Q: What does r2SCAN give for Ti substituting for Hf (Ti_Hf) in baddeleyite-type hafnia (most favourable atomic arrangement for each defect charge) (remark: the supercell may bias an open shell's anisotropy; not checked against measurements)?
A: The slope of the formation energy with tensile biaxial strain in the (001) plane (charge -1, Fermi level at the valence band top) is 15 meV/% and the slope of the formation energy with tensile strain under uniaxial stress along [100] (charge -1, Fermi level at the valence band top) is -36 meV/%.